Calculated properties

When −2%-strained GaN heterostructure with two AlN monolayers and then four GaN/AlN monolayer pairs, a top layer of HfN and indium in plane 2 of the channel is calculated with LDA (remark: planes in order from the GaN), the minimum buckling height of the nitride planes is 0.58 Å and the depth of the 2DEG is 3.44 Å.
We ran PBE on TiN on nitride planes Al·Al·Al·Al·Al·Al·Al·Al·Ga·Ga on GaN at −1% strain, In in channel plane 5 (remark: planes in order from the GaN) and found that its minimum buckling height of the nitride planes is 0.59 Å and its depth of the 2DEG is 10.2 Å.